1. clean Rh(111), surface Rh atom (bonded to 9 Rh, and to Cl of the adsorbate; 0.1 Å above the adsorbate-free surface's top heavy atom; one of 5 alike) beside reacted BCl3 (split into BCl2 (on Rh) and Cl (on Rh)), 1.01 nm⁻² coverage: r²SCAN ΔSCF on r²SCAN+rVV10 geometries (remark: its lab check passed, but had no case like this; other products may be lower) rhodium 3d5/2 electron binding energy below the Fermi level after calibration against a single experimental peak 306.88 eV, Rh 3d5/2 core-level shift with respect to the substrate line -0.34 eV, Rh 3d5/2 XPS shift due to initial-state effects, measured from the substrate's own peak -0.40 eV, ΔBE_final(Rh 3d5/2) vs. substrate peak 0.06 eV